Relaxed structures from a DFT study of Ru(dmpd)2 adsorbed on Ru(0001) precovered with 7.5 CO per nm²

They can include metastable forms and reference structures, such as a clean host or a free molecule. Learned potentials proposed many of the starting structures, and made any amorphous part.

A slab (C26H22O12Ru101), relaxed in rev-vdW-DF2 with the first 50 atoms held:
161
Lattice="13.5531 0 0 -6.7765 11.7373 0 0 0 30" pbc="T T F"
Ru 0 1.565 6
Ru 2.711 1.565 6
Ru 5.421 1.565 6
Ru 8.132 1.565 6
Ru 10.842 1.565 6
Ru -1.355 3.912 6
Ru 1.355 3.912 6
Ru 4.066 3.912 6
Ru 6.777 3.912 6
Ru 9.487 3.912 6
Ru -2.711 6.26 6
Ru 0 6.26 6
Ru 2.711 6.26 6
Ru 5.421 6.26 6
Ru 8.132 6.26 6
Ru -4.066 8.607 6
Ru -1.355 8.607 6
Ru 1.355 8.607 6
Ru 4.066 8.607 6
Ru 6.776 8.607 6
Ru -5.421 10.955 6
Ru -2.711 10.955 6
Ru 0 10.955 6
Ru 2.711 10.955 6
Ru 5.421 10.955 6
Ru 1.355 0.782 8.138
Ru 4.066 0.782 8.138
Ru 6.777 0.782 8.138
Ru 9.487 0.782 8.138
Ru 12.198 0.782 8.138
Ru 0 3.13 8.138
Ru 2.711 3.13 8.138
Ru 5.421 3.13 8.138
Ru 8.132 3.13 8.138
Ru 10.843 3.13 8.138
Ru -1.355 5.477 8.138
Ru 1.355 5.477 8.138
Ru 4.066 5.477 8.138
Ru 6.777 5.477 8.138
Ru 9.487 5.477 8.138
Ru -2.711 7.825 8.138
Ru 0 7.825 8.138
Ru 2.711 7.825 8.138
Ru 5.421 7.825 8.138
Ru 8.132 7.825 8.138
Ru -4.066 10.172 8.138
Ru -1.355 10.172 8.138
Ru 1.355 10.172 8.138
Ru 4.066 10.172 8.138
Ru 6.777 10.172 8.138
Ru 10.839 1.571 10.239
Ru 6.784 3.913 10.231
Ru 9.491 3.91 10.24
Ru -2.699 6.269 10.243
Ru 0.009 6.257 10.24
Ru 8.113 6.272 10.241
Ru 1.355 8.613 10.244
Ru 2.721 10.959 10.223
Ru 0.02 1.585 10.259
Ru 2.714 1.561 10.27
Ru 5.42 1.578 10.268
Ru 8.133 1.565 10.274
Ru -1.359 3.898 10.251
Ru 1.342 3.915 10.292
Ru 4.079 3.92 10.255
Ru 2.708 6.249 10.252
Ru 5.433 6.259 10.252
Ru -4.058 8.617 10.276
Ru -1.351 8.612 10.285
Ru 4.062 8.623 10.256
Ru 6.776 8.604 10.278
Ru -5.411 10.948 10.253
Ru -0.005 10.942 10.265
Ru 5.413 10.942 10.255
Ru -2.718 10.96 10.283
Ru 1.36 0.753 12.323
Ru 6.752 0.769 12.309
Ru 5.389 3.125 12.344
Ru 4.056 5.473 12.307
Ru -2.725 7.825 12.328
Ru 8.153 7.828 12.314
Ru -1.366 10.195 12.343
Ru 6.787 10.172 12.335
Ru 4.098 0.834 12.363
Ru 9.494 0.813 12.425
Ru 12.234 0.798 12.394
Ru 2.747 3.145 12.355
Ru 8.15 3.118 12.443
Ru 10.839 3.125 12.396
Ru -1.373 5.52 12.44
Ru 1.399 5.486 12.38
Ru 9.476 5.524 12.387
Ru 2.713 7.75 12.42
Ru -4.089 10.184 12.393
Ru 1.334 10.17 12.436
Ru 4.093 10.171 12.43
Ru 0.009 3.123 12.459
Ru 6.773 5.495 12.479
Ru -0.037 7.846 12.487
Ru 5.442 7.845 12.492
C 1.445 3.911 13.795
C 6.798 3.878 13.838
C -1.492 4.017 13.872
C 5.225 9.322 13.945
C 2.66 10.972 13.879
C 9.241 2.252 13.969
C 6.132 6.649 14.038
C -1.139 6.874 13.964
C 0.442 9.187 13.983
C 12.267 0.823 14.281
H 3.001 1.417 14.34
C 9.362 5.566 14.283
C 2.794 7.401 14.288
C -5.069 10.974 14.336
H 1.654 0.346 14.453
H 6.827 0.618 14.476
H 8.69 8.295 14.636
H -6.036 10.557 14.658
C 3.943 1.358 14.906
O 6.547 3.711 14.995
O 1.556 3.964 14.988
C -3.969 10.238 14.982
C 4.772 0.2 15.05
H 4.39 2.327 15.135
O 9.331 2.275 15.146
O -1.477 3.902 15.054
O -1.371 6.99 15.122
O 5.408 9.465 15.109
C -2.566 10.604 15.091
O 2.703 10.989 15.066
O 6.136 6.654 15.217
O 0.361 9.22 15.166
C 6.215 0.434 15.401
O 12.295 0.813 15.438
O 9.298 5.581 15.436
O 2.85 7.201 15.425
H -1.892 9.805 15.41
C -4.366 8.855 15.454
H -3.506 8.261 15.786
H -0.085 11.317 15.891
H 6.332 1.348 15.998
H -5.111 8.919 16.261
Ru 3.193 0.081 16.567
H 0.75 1.046 16.696
H 1.691 2.617 16.961
C 1.592 1.552 17.179
H -1.32 10.787 17.838
H -2.522 8.645 17.94
C -2.206 11.366 18.119
C 2.212 1 18.303
H -4.262 8.586 18.365
C -3.384 10.574 18.413
H -5.564 10.719 18.352
C -4.618 11.27 18.392
C -3.307 9.085 18.572
H 4.814 0.544 18.659
H 3.44 2.699 18.862
C 2.886 1.871 19.329
H -3.036 8.865 19.618
H 3.552 1.314 19.997
H 2.099 2.316 19.959

A slab (C26H22O12Ru101), relaxed in rev-vdW-DF2 with the first 50 atoms held:
161
Lattice="13.5531 0 0 -6.7765 11.7373 0 0 0 30" pbc="T T F"
Ru 0 1.565 6
Ru 2.711 1.565 6
Ru 5.421 1.565 6
Ru 8.132 1.565 6
Ru 10.842 1.565 6
Ru -1.355 3.912 6
Ru 1.355 3.912 6
Ru 4.066 3.912 6
Ru 6.777 3.912 6
Ru 9.487 3.912 6
Ru -2.711 6.26 6
Ru 0 6.26 6
Ru 2.711 6.26 6
Ru 5.421 6.26 6
Ru 8.132 6.26 6
Ru -4.066 8.607 6
Ru -1.355 8.607 6
Ru 1.355 8.607 6
Ru 4.066 8.607 6
Ru 6.776 8.607 6
Ru -5.421 10.955 6
Ru -2.711 10.955 6
Ru 0 10.955 6
Ru 2.711 10.955 6
Ru 5.421 10.955 6
Ru 1.355 0.782 8.138
Ru 4.066 0.782 8.138
Ru 6.777 0.782 8.138
Ru 9.487 0.782 8.138
Ru 12.198 0.782 8.138
Ru 0 3.13 8.138
Ru 2.711 3.13 8.138
Ru 5.421 3.13 8.138
Ru 8.132 3.13 8.138
Ru 10.843 3.13 8.138
Ru -1.355 5.477 8.138
Ru 1.355 5.477 8.138
Ru 4.066 5.477 8.138
Ru 6.777 5.477 8.138
Ru 9.487 5.477 8.138
Ru -2.711 7.825 8.138
Ru 0 7.825 8.138
Ru 2.711 7.825 8.138
Ru 5.421 7.825 8.138
Ru 8.132 7.825 8.138
Ru -4.066 10.172 8.138
Ru -1.355 10.172 8.138
Ru 1.355 10.172 8.138
Ru 4.066 10.172 8.138
Ru 6.777 10.172 8.138
Ru 10.841 1.564 10.25
Ru -1.366 3.904 10.249
Ru 4.071 3.908 10.243
Ru 9.503 3.907 10.235
Ru -2.707 6.279 10.241
Ru 0.014 1.571 10.267
Ru 2.713 1.564 10.275
Ru 5.43 1.572 10.281
Ru 8.124 1.562 10.25
Ru 1.354 3.924 10.289
Ru 6.785 3.919 10.28
Ru 0.012 6.255 10.259
Ru 2.702 6.258 10.259
Ru 5.429 6.255 10.252
Ru 8.125 6.258 10.26
Ru -4.055 8.605 10.284
Ru -1.362 8.612 10.264
Ru 1.358 8.607 10.259
Ru 4.06 8.604 10.255
Ru 6.783 8.609 10.264
Ru -5.411 10.942 10.267
Ru -0.01 10.948 10.252
Ru 5.421 10.947 10.258
Ru -2.708 10.954 10.284
Ru 2.721 10.951 10.259
Ru 1.383 0.74 12.327
Ru 4.104 0.809 12.339
Ru 6.761 0.765 12.313
Ru 10.837 3.143 12.316
Ru -2.718 7.842 12.319
Ru 8.148 7.822 12.31
Ru -1.372 10.18 12.327
Ru 6.815 10.165 12.32
Ru 9.472 0.823 12.426
Ru 12.241 0.817 12.409
Ru 0.006 3.128 12.386
Ru 2.744 3.111 12.375
Ru 5.403 3.105 12.382
Ru 8.154 3.126 12.368
Ru 4.076 5.444 12.413
Ru -1.368 5.456 12.412
Ru 1.365 5.47 12.394
Ru 6.784 5.467 12.384
Ru 9.491 5.498 12.439
Ru -0.025 7.834 12.447
Ru 2.704 7.804 12.408
Ru 5.468 7.816 12.438
Ru -4.075 10.187 12.39
Ru 1.337 10.195 12.418
Ru 4.106 10.181 12.414
C 1.338 3.82 13.792
C 6.819 3.79 13.787
C 9.377 1.419 14.225
C 12.464 1.447 14.177
C 5.98 7.633 14.244
C -1.415 5.078 14.273
C 4.126 5.147 14.283
C 9.268 5.62 14.309
C 2.669 7.662 14.299
C -0.423 7.892 14.283
C 1.412 10.327 14.297
C 4.472 10.344 14.265
C -5.084 10.914 14.359
H 1.558 0.278 14.466
H 2.784 1.545 14.59
H -4.443 8.264 14.592
H 7.508 10.432 14.629
H 6.584 0.918 14.832
O 6.802 3.821 14.984
O 1.399 3.861 14.99
C -3.969 10.302 15.108
C 3.627 1.518 15.289
O 12.53 1.713 15.311
C -2.626 10.816 15.283
C 4.569 0.454 15.355
O 9.343 1.697 15.354
O -1.434 4.869 15.412
O 4.156 4.986 15.428
O 6.243 7.558 15.377
O -0.653 7.95 15.425
O 4.692 10.415 15.402
O 9.137 5.698 15.459
O 2.653 7.595 15.454
C -4.198 8.861 15.493
O 1.469 10.373 15.455
H 3.972 2.51 15.586
H -1.873 10.077 15.573
C 5.981 0.761 15.753
H -3.312 8.406 15.953
H 8.493 8.761 16.168
H 6.039 1.702 16.316
H -0.321 11.689 16.317
Ru 2.963 0.07 16.791
H 0.513 0.926 16.846
H 1.35 2.517 17.275
C 1.291 1.437 17.421
H -2.68 8.567 18.132
H -1.584 10.749 18.096
H -4.45 8.427 18.383
H -5.837 10.517 18.431
C -2.499 11.287 18.367
C 1.866 0.832 18.539
C -4.914 11.097 18.538
C -3.661 10.444 18.582
C -3.54 8.954 18.697
H 4.474 0.439 18.967
H 2.995 2.533 19.271
C 2.461 1.651 19.654
H -3.361 8.707 19.756
H 3.126 1.073 20.305
H 1.633 2.015 20.283

A slab (C26H22O12Ru101), relaxed in rev-vdW-DF2 with the first 50 atoms held:
161
Lattice="13.5531 0 0 -6.7765 11.7373 0 0 0 30" pbc="T T F"
Ru 0 1.565 6
Ru 2.711 1.565 6
Ru 5.421 1.565 6
Ru 8.132 1.565 6
Ru 10.842 1.565 6
Ru -1.355 3.912 6
Ru 1.355 3.912 6
Ru 4.066 3.912 6
Ru 6.777 3.912 6
Ru 9.487 3.912 6
Ru -2.711 6.26 6
Ru 0 6.26 6
Ru 2.711 6.26 6
Ru 5.421 6.26 6
Ru 8.132 6.26 6
Ru -4.066 8.607 6
Ru -1.355 8.607 6
Ru 1.355 8.607 6
Ru 4.066 8.607 6
Ru 6.776 8.607 6
Ru -5.421 10.955 6
Ru -2.711 10.955 6
Ru 0 10.955 6
Ru 2.711 10.955 6
Ru 5.421 10.955 6
Ru 1.355 0.782 8.138
Ru 4.066 0.782 8.138
Ru 6.777 0.782 8.138
Ru 9.487 0.782 8.138
Ru 12.198 0.782 8.138
Ru 0 3.13 8.138
Ru 2.711 3.13 8.138
Ru 5.421 3.13 8.138
Ru 8.132 3.13 8.138
Ru 10.843 3.13 8.138
Ru -1.355 5.477 8.138
Ru 1.355 5.477 8.138
Ru 4.066 5.477 8.138
Ru 6.777 5.477 8.138
Ru 9.487 5.477 8.138
Ru -2.711 7.825 8.138
Ru 0 7.825 8.138
Ru 2.711 7.825 8.138
Ru 5.421 7.825 8.138
Ru 8.132 7.825 8.138
Ru -4.066 10.172 8.138
Ru -1.355 10.172 8.138
Ru 1.355 10.172 8.138
Ru 4.066 10.172 8.138
Ru 6.777 10.172 8.138
Ru 10.844 1.573 10.244
Ru -1.35 3.913 10.234
Ru 4.054 3.919 10.248
Ru 9.496 3.905 10.226
Ru 8.111 6.275 10.24
Ru 1.357 8.606 10.245
Ru 2.716 10.966 10.239
Ru 0.012 1.58 10.262
Ru 2.724 1.569 10.281
Ru 5.418 1.567 10.269
Ru 8.133 1.573 10.26
Ru 1.35 3.908 10.256
Ru 6.792 3.915 10.251
Ru 5.426 6.237 10.27
Ru -2.7 6.261 10.252
Ru -0.005 6.26 10.258
Ru 2.729 6.272 10.263
Ru -4.057 8.609 10.258
Ru -1.356 8.611 10.273
Ru 4.053 8.623 10.282
Ru 6.779 8.613 10.268
Ru -2.723 10.945 10.279
Ru -0.004 10.948 10.26
Ru 5.414 10.935 10.252
Ru -5.409 10.953 10.252
Ru 1.366 0.789 12.319
Ru 4.093 0.754 12.349
Ru 6.753 0.755 12.325
Ru 8.159 7.823 12.305
Ru -1.371 10.194 12.324
Ru 6.813 10.175 12.328
Ru 9.489 0.792 12.436
Ru 12.235 0.762 12.403
Ru 0.041 3.112 12.363
Ru 2.675 3.121 12.376
Ru 5.45 3.101 12.44
Ru 8.124 3.105 12.429
Ru 10.816 3.117 12.424
Ru -1.366 5.508 12.438
Ru 1.385 5.463 12.411
Ru 4.045 5.492 12.406
Ru 6.807 5.508 12.374
Ru 9.436 5.499 12.398
Ru -2.716 7.835 12.352
Ru 2.711 7.785 12.354
Ru -4.084 10.165 12.38
Ru 4.108 10.154 12.399
Ru -0.03 7.818 12.456
Ru 5.42 7.83 12.509
Ru 1.348 10.187 12.471
C 4.104 3.771 13.806
C -1.451 3.959 13.833
C 5.82 6.489 13.945
C -1.283 7.009 13.917
C 1.144 8.701 13.899
C 9.698 2.313 13.96
C 6.745 2.793 13.97
C 4.895 9.089 14.003
C 2.322 11.228 13.977
C 12.232 0.667 14.284
H 3.36 0.866 14.299
C 1.414 5.44 14.31
C 9.261 5.443 14.284
C -5.222 10.817 14.255
H 1.652 0.188 14.432
H 7.259 10.569 14.442
H 8.302 8.025 14.562
O -1.201 3.819 14.99
O 3.929 3.863 14.987
O 1.385 8.514 15.047
C 4.107 0.703 15.115
O 9.634 2.34 15.137
O 6.791 2.657 15.144
O 5.848 6.273 15.109
O -1.501 7.108 15.083
C -4.422 9.934 15.139
O 4.916 9.23 15.178
O 2.452 11.188 15.15
H -0.076 10.921 15.325
O 12.257 0.59 15.441
H 4.696 1.584 15.365
O 9.178 5.413 15.437
O 1.409 5.425 15.464
C 8.439 8.64 15.484
C -3.031 10.023 15.497
C -2.18 11.173 15.512
H 7.429 8.807 15.883
H 0.825 1.645 15.996
H -2.622 9.127 15.974
C -0.817 11.058 16.129
H -4.529 8.022 16.174
H 2.219 2.794 16.419
Ru -4.079 11.604 16.57
H 6.236 0.242 16.659
C 1.671 1.879 16.651
H -0.729 10.195 16.802
H 6.867 11.543 17.819
C 1.755 1.32 17.93
C -5.64 11.731 18.084
H 7.264 9.115 18.228
H -4.612 8.513 18.435
H -2.72 10.075 18.458
C -4.794 10.667 18.478
C -3.37 10.956 18.465
H 3.359 2.56 18.701
C -5.328 9.291 18.731
H 3.838 0.058 19.011
C 2.448 2.051 19.049
H 1.757 2.828 19.413
H 8.058 9.177 19.815
H 2.685 1.408 19.904

A slab (C26H22O12Ru101), relaxed in rev-vdW-DF2 with the first 50 atoms held:
161
Lattice="13.5531 0 0 -6.7765 11.7373 0 0 0 30" pbc="T T F"
Ru 0 1.565 6
Ru 2.711 1.565 6
Ru 5.421 1.565 6
Ru 8.132 1.565 6
Ru 10.842 1.565 6
Ru -1.355 3.912 6
Ru 1.355 3.912 6
Ru 4.066 3.912 6
Ru 6.777 3.912 6
Ru 9.487 3.912 6
Ru -2.711 6.26 6
Ru 0 6.26 6
Ru 2.711 6.26 6
Ru 5.421 6.26 6
Ru 8.132 6.26 6
Ru -4.066 8.607 6
Ru -1.355 8.607 6
Ru 1.355 8.607 6
Ru 4.066 8.607 6
Ru 6.776 8.607 6
Ru -5.421 10.955 6
Ru -2.711 10.955 6
Ru 0 10.955 6
Ru 2.711 10.955 6
Ru 5.421 10.955 6
Ru 1.355 0.782 8.138
Ru 4.066 0.782 8.138
Ru 6.777 0.782 8.138
Ru 9.487 0.782 8.138
Ru 12.198 0.782 8.138
Ru 0 3.13 8.138
Ru 2.711 3.13 8.138
Ru 5.421 3.13 8.138
Ru 8.132 3.13 8.138
Ru 10.843 3.13 8.138
Ru -1.355 5.477 8.138
Ru 1.355 5.477 8.138
Ru 4.066 5.477 8.138
Ru 6.777 5.477 8.138
Ru 9.487 5.477 8.138
Ru -2.711 7.825 8.138
Ru 0 7.825 8.138
Ru 2.711 7.825 8.138
Ru 5.421 7.825 8.138
Ru 8.132 7.825 8.138
Ru -4.066 10.172 8.138
Ru -1.355 10.172 8.138
Ru 1.355 10.172 8.138
Ru 4.066 10.172 8.138
Ru 6.777 10.172 8.138
Ru -1.356 3.919 10.231
Ru 1.361 3.92 10.245
Ru 4.063 3.908 10.246
Ru 9.508 3.907 10.239
Ru 5.423 6.244 10.249
Ru 1.362 8.611 10.246
Ru 0.004 1.562 10.255
Ru 2.72 1.568 10.273
Ru 5.426 1.572 10.276
Ru 8.125 1.565 10.259
Ru 10.845 1.579 10.254
Ru 6.777 3.921 10.268
Ru -2.695 6.274 10.252
Ru 0.008 6.256 10.256
Ru 2.703 6.266 10.253
Ru 8.121 6.253 10.257
Ru -4.062 8.608 10.277
Ru -1.366 8.621 10.274
Ru 4.066 8.612 10.261
Ru 6.781 8.602 10.256
Ru 0 10.938 10.283
Ru 2.711 10.942 10.263
Ru -5.409 10.954 10.273
Ru -2.707 10.956 10.284
Ru 5.408 10.954 10.292
Ru 1.368 0.795 12.297
Ru 6.766 0.766 12.309
Ru 2.725 3.112 12.308
Ru -2.722 7.831 12.321
Ru 8.15 7.829 12.313
Ru 4.084 0.817 12.364
Ru 12.226 0.786 12.374
Ru 0.006 3.072 12.429
Ru 5.399 3.11 12.373
Ru 8.171 3.116 12.408
Ru 10.826 3.108 12.359
Ru 1.359 5.45 12.411
Ru 4.078 5.449 12.421
Ru -1.379 5.472 12.408
Ru 6.781 5.463 12.375
Ru 9.472 5.518 12.419
Ru 2.746 7.846 12.406
Ru 5.478 7.817 12.417
Ru 0.005 7.862 12.431
Ru -4.093 10.168 12.385
Ru -1.351 10.186 12.361
Ru 1.341 10.169 12.387
Ru 6.81 10.161 12.364
Ru 9.474 0.814 12.451
Ru 4.088 10.174 12.463
C 6.817 3.702 13.811
C 5.538 11.007 13.803
C 9.579 2.241 13.927
C 2.535 11.1 13.861
C -0.318 2.535 14.212
C 6.224 7.784 14.161
H 3.214 0.983 14.312
C 1.358 5.111 14.275
C 4.228 5.224 14.292
C -1.569 5.347 14.286
C 9.096 5.591 14.269
C 0.132 7.957 14.297
C 3.109 7.971 14.268
H 7.072 0.973 14.562
H -2.959 7.749 14.571
C -4.369 10.288 14.619
H -4.602 11.362 14.689
C 4.117 1.134 14.944
O 6.724 3.769 15.001
H -5.226 9.692 14.954
O 2.514 10.922 15.04
O 5.659 10.973 14.995
C 5.159 0.187 15.143
O 9.664 2.388 15.101
H 4.34 2.18 15.168
C -3.11 9.803 15.162
C -1.844 10.502 15.164
O -0.482 2.305 15.342
O 6.58 7.793 15.273
O 1.366 4.928 15.42
O 4.306 5.104 15.441
O -1.656 5.29 15.44
O 8.896 5.63 15.41
O 3.276 8.03 15.411
C 6.528 0.677 15.494
O 0.211 7.997 15.458
C -3.068 8.35 15.509
H -0.995 9.921 15.527
H -4.009 8.016 15.965
H 0.372 11.651 15.976
H 6.491 1.592 16.101
H -2.217 8.079 16.141
H 0.956 0.214 16.612
Ru -3.214 11.471 16.593
H 1.599 1.938 16.814
C 1.69 0.881 17.075
H -0.835 11.054 17.982
C 2.365 0.523 18.248
H -1.51 8.714 18.221
C -1.835 11.434 18.216
H -3.235 8.28 18.449
H -4.984 10.079 18.403
C -4.175 10.817 18.423
C -2.821 10.41 18.512
H 4.967 0.653 18.737
C -2.441 8.979 18.742
H 3.198 2.463 18.75
C 2.796 1.566 19.244
H 1.901 1.875 19.809
H -2.256 8.839 19.82
H 3.521 1.192 19.975

A slab (C26H22O12Ru101), relaxed in rev-vdW-DF2 with the first 50 atoms held:
161
Lattice="13.5531 0 0 -6.7765 11.7373 0 0 0 30" pbc="T T F"
Ru 0 1.565 6
Ru 2.711 1.565 6
Ru 5.421 1.565 6
Ru 8.132 1.565 6
Ru 10.842 1.565 6
Ru -1.355 3.912 6
Ru 1.355 3.912 6
Ru 4.066 3.912 6
Ru 6.777 3.912 6
Ru 9.487 3.912 6
Ru -2.711 6.26 6
Ru 0 6.26 6
Ru 2.711 6.26 6
Ru 5.421 6.26 6
Ru 8.132 6.26 6
Ru -4.066 8.607 6
Ru -1.355 8.607 6
Ru 1.355 8.607 6
Ru 4.066 8.607 6
Ru 6.776 8.607 6
Ru -5.421 10.955 6
Ru -2.711 10.955 6
Ru 0 10.955 6
Ru 2.711 10.955 6
Ru 5.421 10.955 6
Ru 1.355 0.782 8.138
Ru 4.066 0.782 8.138
Ru 6.777 0.782 8.138
Ru 9.487 0.782 8.138
Ru 12.198 0.782 8.138
Ru 0 3.13 8.138
Ru 2.711 3.13 8.138
Ru 5.421 3.13 8.138
Ru 8.132 3.13 8.138
Ru 10.843 3.13 8.138
Ru -1.355 5.477 8.138
Ru 1.355 5.477 8.138
Ru 4.066 5.477 8.138
Ru 6.777 5.477 8.138
Ru 9.487 5.477 8.138
Ru -2.711 7.825 8.138
Ru 0 7.825 8.138
Ru 2.711 7.825 8.138
Ru 5.421 7.825 8.138
Ru 8.132 7.825 8.138
Ru -4.066 10.172 8.138
Ru -1.355 10.172 8.138
Ru 1.355 10.172 8.138
Ru 4.066 10.172 8.138
Ru 6.777 10.172 8.138
Ru 1.369 8.612 10.248
Ru 0.005 1.553 10.269
Ru 2.695 1.568 10.252
Ru 5.436 1.57 10.256
Ru 8.141 1.557 10.267
Ru 10.848 1.582 10.263
Ru -1.373 3.906 10.265
Ru 1.383 3.926 10.262
Ru 4.068 3.896 10.258
Ru 6.767 3.925 10.251
Ru 9.497 3.901 10.254
Ru 0.006 6.238 10.259
Ru -2.691 6.263 10.258
Ru 2.699 6.268 10.261
Ru 5.438 6.264 10.271
Ru 8.122 6.254 10.258
Ru -4.062 8.592 10.251
Ru -1.353 8.62 10.266
Ru 4.072 8.585 10.254
Ru 6.787 8.606 10.262
Ru -0.004 10.946 10.301
Ru 5.425 10.948 10.258
Ru -5.417 10.963 10.261
Ru -2.687 10.96 10.252
Ru 2.705 10.971 10.256
Ru 2.722 3.133 12.316
Ru 5.433 3.136 12.311
Ru -1.352 5.469 12.315
Ru 1.365 5.482 12.317
Ru 6.778 5.46 12.317
Ru -2.702 7.818 12.309
Ru 2.717 7.817 12.313
Ru 1.365 0.771 12.363
Ru 4.061 0.821 12.431
Ru 6.791 0.8 12.39
Ru 9.494 0.779 12.381
Ru 12.233 0.761 12.445
Ru 8.106 3.124 12.432
Ru 0.048 3.166 12.429
Ru 10.859 3.158 12.393
Ru 4.075 5.473 12.447
Ru 9.506 5.499 12.438
Ru 0.008 7.791 12.445
Ru 5.402 7.806 12.377
Ru 8.156 7.812 12.379
Ru -4.009 10.149 12.42
Ru 4.021 10.134 12.411
Ru -1.355 10.164 12.393
Ru 1.382 10.161 12.388
Ru 6.787 10.186 12.446
C 10.936 1.571 13.79
C 6.808 8.633 13.81
C 0.056 10.961 13.784
C 6.676 11.665 13.925
C 4.062 1.188 14.29
C 7.869 2.979 14.301
C 0.388 3.235 14.283
C 4.048 5.474 14.335
C 9.446 5.768 14.303
C 0.003 7.613 14.325
C 3.744 9.863 14.264
C -3.846 9.995 14.303
O 10.769 1.696 14.976
O 6.758 8.443 14.988
O 0.005 10.956 14.981
O 0.083 0.02 15.096
O 4.062 1.393 15.431
O 0.607 3.244 15.425
O 3.606 9.697 15.405
O 7.742 2.901 15.453
O 4.034 5.473 15.494
O 9.379 5.931 15.451
O -0.006 7.503 15.48
O -3.768 9.905 15.454
H -2.16 3.997 16.3
H 9.16 0.571 16.465
H 11.557 0.138 16.553
C -1.81 4.511 17.208
H -0.714 4.564 17.194
H -2.205 5.54 17.167
H 0.023 1.519 17.265
H 1.782 10.85 17.272
C 8.972 0.119 17.446
H 9.481 3.005 17.5
C 4.718 11.684 17.627
H 8.205 0.704 17.973
C 0.016 0.993 18.224
C 3.447 11.723 18.262
C 11.227 3.836 18.441
C 5.94 11.627 18.438
C 9.989 3.126 18.462
H 6.891 9.757 18.731
H 0.922 1.096 18.829
Ru 11.566 1.653 18.99
H 9.317 3.154 19.319
C 6.303 10.473 19.328
H -0.428 3.975 19.517
C -1.473 3.652 19.572
C 10.188 0.089 19.692
H 5.428 9.927 19.701
H 9.231 0.389 20.126
H 6.925 10.795 20.176
H 4.015 11.185 20.333
C 11.589 2.896 20.734
H -0.046 1.849 20.865
C 12.425 1.773 21
H 9.708 3.936 21.081
C 10.416 3.272 21.59
H 12.101 1.046 21.751
H 9.882 2.381 21.953
H 10.785 3.819 22.475
